Simulation summary

According to DFT (PBEsol), trigonal Ge3C (P3m1) has a bulk modulus of 96 GPa.
At the DFT (PBEsol) level, tetragonal PbBi2La (P4/mmm) shows a bulk modulus of 56 GPa.
According to MEAM (force field), orthorhombic NiCo4Fe5 (Cmmm) has a bulk modulus of 209 GPa.
At the DFT (PBE) level, cubic InN shows a bulk modulus of 121 GPa. Experiment gives InN (wurtzite, P63mc) a bulk modulus of 125.5 GPa (X-ray diffraction).
At the PET-OMat-S (machine-learned potential) level, orthorhombic ordered In0.6Ga0.4P0.4As0.6 (Imm2) shows a bulk modulus of 56 GPa.
According to PET-MAD-S 1.6 (machine-learned potential), tetragonal Bi3InPd4Au8 (I4/mmm) has a bulk modulus of 116 GPa.
At the MACE-MPA-0 (machine-learned potential) level, rhombohedral AlInO3 (R3m) shows a bulk modulus of 178 GPa.
At the PET-MAD-S 1.6+D3(BJ) (machine-learned potential) level, YLuV2O8 (I-4m2) shows a bulk modulus of 136 GPa.
According to DFT-LDA, PdBiSb (P-1) has a bulk modulus of 77 GPa.
According to MACE-MPA-0 (machine-learned potential), Ti2PtZn (P4mm) has a bulk modulus of 135 GPa.
According to DFT (PBEsol), tetragonal WGeSi (I4mm) has a bulk modulus of 213 GPa.
According to PET-OMat-S (machine-learned potential), monoclinic In3AgNa2S6 (C2/m) has a bulk modulus of 49 GPa.